At the r²SCAN level, HfPd8 (I4/mmm, tetragonal) (+3% [001] uniaxial strain) shows a volume of 15 A^3/atom.